According to r²SCAN, I on a lattice site in Cu [Fm-3m, no. 225] has a relaxation volume V_rel calculated with a supercell of 216 lattice sites of 17.1 Å³, a distance from the point-defect atom to the closest copper atom of 2.67 Å and a Bader charge of the I defect atom of -0.21 e.
According to r²SCAN, a defect pair of O replacing As and O replacing As in cubic GaAs (most favourable atomic arrangement for each defect charge) has a charge-state +2 relaxation volume, Fermi level pinned to the valence band edge of -23.3 Å³, a relaxation volume in charge state +2 with the Fermi level at the conduction band minimum of 12.1 Å³, a minimum dE_f/dε over defect orientations for biaxial tensile strain in the (001) plane, q = +2, E_F at the VBM of 105 meV/%, a max. slope of formation energy vs. (001) biaxial tensile strain across orientational variants of the defect, q = +2, E_F = VBM of 128 meV/%, a strain derivative of the defect formation energy for uniaxial stress along [110] (tensile strain positive), charge state +2, E_F at the VBM, minimum over defect orientations of -29 meV/% and a formation energy change per unit tensile strain under [110] uniaxial stress, highest value over orientations, q = +2, E_F at the valence band maximum of 133 meV/%.
According to HSE, a defect pair of interstitial H and interstitial H in monoclinic ZrO2 [P2_1/c, no. 14] (most favourable atomic arrangement for each defect charge) (remark: the pair may not be bound; not checked against measurements) has a charge-state +2 relaxation volume, Fermi level pinned to the valence band edge of 2.2 Å³, a relaxation volume in charge state +2 with the Fermi level at the conduction band minimum of 1.1 Å³, a sensitivity of the defect formation energy to biaxial tensile strain in the (001) plane, charge state +2, electron chemical potential at the VBM of -54 meV/% and a formation energy change per unit tensile strain under [100] uniaxial stress, q = +2, E_F at the valence band maximum of 43 meV/%.
At the r²SCAN level, He migration by the interstitial mechanism in Mo [Im-3m] (at the highest saddle for diffusion in three dimensions, He next to 3 Mo) (remark: rough, from a coarse k-mesh) shows a relaxation volume of 6.3 Å³.
According to r²SCAN, a defect pair of B replacing C and the C vacancy in 4H-SiC (most favourable atomic arrangement for each defect charge) (remark: not checked against measurements) has a charge-state -1 relaxation volume, Fermi level pinned to the valence band edge of 3.0 Å³, a relaxation volume in charge state -1 with the Fermi level at the conduction band minimum of 2.6 Å³, a sensitivity of the defect formation energy to biaxial tensile strain in the (001) plane, charge state -1, electron chemical potential at the VBM of -14 meV/%, a strain derivative of the defect formation energy for uniaxial stress along [100] (tensile strain positive), charge state -1, E_F at the VBM, minimum over defect orientations of -81 meV/% and a formation energy change per unit tensile strain under [100] uniaxial stress, highest value over orientations, q = -1, E_F at the valence band maximum of 131 meV/%.
At the r²SCAN level, Ni on Ta's site in Ta [Im-3m] (remark: the same calculation in PBEsol missed its lab check) shows a relaxation volume of -7.4 Å³, a slope of the defect formation energy versus biaxial strain in the (110) plane (tensile positive) of 90 meV/% and a dE_f/dε (uniaxial stress ∥ [100], tensile ε > 0) of 23 meV/%.
At the r²SCAN level, Ge replacing Co in B20 CoSi [P2_13, no. 198] (remark: not checked against measurements) shows a relaxation volume of 8.4 Å³, a slope of the defect formation energy versus biaxial strain in the (001) plane (tensile positive) of -160 meV/% and a dE_f/dε (uniaxial stress ∥ [100], tensile ε > 0) of -58 meV/%.
At the r2SCAN (VASP) level, As_P at the (111) CTB in InP [F-43m, no. 216] (rotational twin, defect charge q = 0) shows a defect relaxation volume away from the fault, in the bulk-like region of 4.7 Å³.